r2SCAN run on C14 Mn2Ti finished: electronic density of states near the Fermi level (within about 0.4 eV) = 1.205 states/eV per atom
r2SCAN run on NbSiC2 (space group P3m1) finished: electronic density of states near the Fermi level (within about 0.4 eV) = 0.337 states/eV per atom
r2SCAN run on O4VW (space group P2_1/c), NSP calculation finished: electronic density of states near the Fermi level (within about 0.4 eV) = 0.564 states/eV per atom
rev-vdW-DF2 run on LaFe4P12 (space group Im-3), +2.25% biaxial strain in the (001) plane (remark: doubtful) finished: electronic density of states near the Fermi level (within about 0.4 eV) = 0.300 states/eV per atom
PBEsol run on Si8TaW2Zr (space group C222) finished: electronic density of states near the Fermi level (within about 0.4 eV) = 0.340 states/eV per atom
LDA (VWN) run on InTe4V (space group P2_1/m), ferromagnetic order finished: electronic density of states near the Fermi level (within about 0.4 eV) = 0.667 states/eV per atom, spin polarization near E_F = 20.75 %, largest local spin magnetic moment μ_spin = 1.303 μ_B
BLYP run on GeNi8Si7 (space group Cm), +1.6% biaxial strain parallel to (001) finished: electronic density of states near the Fermi level (within about 0.4 eV) = 0.312 states/eV per atom
PBE run on Ge3Hf3Ti2 (space group P6_3/mcm) finished: electronic density of states near the Fermi level (within about 0.4 eV) = 0.551 states/eV per atom
optB86b-vdW run on HfRe2Si2Zr (space group Amm2) finished: electronic density of states near the Fermi level (within about 0.4 eV) = 0.258 states/eV per atom
r²SCAN+rVV10 run on In4O3 (space group P2_1/m) finished: electronic density of states near the Fermi level (within about 0.4 eV) = 0.064 states/eV per atom
PBEsol run on CaMg14Nb (space group P-6m2), -0.8% biaxial strain parallel to (0001) finished: electronic density of states near the Fermi level (within about 0.4 eV) = 0.616 states/eV per atom, E(ε) − E(0) = 0.886 meV atom⁻¹, average in-plane stress (σ_xx + σ_yy)/2 (tensile > 0) = -0.779 GPa
r2SCAN run on GePb5Sn2 (space group P3m1), ε_[0001] = +0.75%, uniaxial finished: electronic density of states near the Fermi level (within about 0.4 eV) = 0.248 states/eV per atom
PBE run on N2P2Si3 (space group Pm), keeping the Ge3N2P2 lattice finished: electronic density of states near the Fermi level (within about 0.4 eV) = 0.120 states/eV per atom
r2SCAN run on Al10NbW (space group R-3), ε_[0001] = +1%, uniaxial finished: electronic density of states near the Fermi level (within about 0.4 eV) = 0.205 states/eV per atom, E(ε) − E(0) = 1.288 meV atom⁻¹, uniaxial stress (+ tensile, − compressive) = 2.603 GPa
revTPSS run on LaLuRu6Si4 (space group P6/mmm), at p = 3 GPa finished: electronic density of states near the Fermi level (within about 0.4 eV) = 0.794 states/eV per atom
r2SCAN run on Sn3STe2 (space group P-3m1), P-3m1 order with 17% unlike pairs finished: electronic density of states near the Fermi level (within about 0.4 eV) = 0.063 states/eV per atom